Simulation summary

According to PBEsol, the (11-20) surface of rhombohedral AlBiS2 in #166 (7.0-Å-thick slab) has an ionization potential of 4.65 eV. At the r²SCAN level, the (110) surface of tetragonal Mo3Ge2Si4 in #139 (9.1-Å-thick slab) shows a mean distance to the nearest neighbour of 2.545 Å, a distance between the film's outermost nuclei of 7.154 Å and a shortest distance between two atoms of 2.493 Å.